First-principles data

Task: estimate the DFT (LDA) result for 1T-ZrTe2 [P-3m1] (+0.8% uniaxial strain along [1-100]).
Answer: electronic DOS in a window of about ±0.2 eV centered on the Fermi energy 0.328 states/eV per atom and mean carrier speed at the Fermi energy 4.276 10⁵ m/s

Task: estimate the DFT-PBEsol result for Ca2AgHgAs2 [P-6m2] (on the lattice of Ca2AgAuAs2).
Answer: electronic DOS in a window of about ±0.2 eV centered on the Fermi energy 0.487 states/eV per atom